a-InGaZnO₄ at a low density of 5.53 g/cm³, O atom (bonded to 2 In and 1 Ga; 3.05 Å from the defect) at interstitial H (charge -1; as H on metal; nearest metals In at 1.8 Å, In at 2.0 Å, In at 3.3 Å, Zn at 3.4 Å and Ga at 3.4 Å) by HSE06 on r²SCAN geometries (remark: such values missed their lab check; a learned potential made the glass; usually not the lowest form at this charge) -> ¹⁷O C_Q 2.77 MHz